Computed values

[PBEsol] MgHfSn2 [R-3m], (10-10) surface, 8.6 Å film: vacuum work function = 3.86 eV
[r2SCAN+D3(BJ)] (11-20) Sc2NS surface [P63/mmc, hexagonal], 5.0 Å film: vacuum work function = 2.62 eV
[HSE06] (100) Sc5Sb4S surface [I4/mmm, tetragonal], 8.1 Å film: vacuum work function = 3.86 eV
[r2SCAN+rVV10] (010) Cu2NiSc3 surface [Cmmm, orthorhombic], 13.4 Å film: vacuum work function = 3.58 eV